orthorhombic Y2W3O12: theory against experiment

Density: calculated: r2SCAN+U 4.26 g/cm³; HSE06 4.24 g/cm³; r²SCAN 4.27 g/cm³; r2SCAN+rVV10 4.38 g/cm³ | lab: 4.4 g/cm³
Formation energy: calculated: r2SCAN+rVV10 -2.829 eV/atom; r2SCAN+U -2.786 eV/atom; HSE06 -2.721 eV/atom; r²SCAN -2.849 eV/atom | lab: -4740 kJ/mol, or -2.89 eV/atom (formation enthalpy)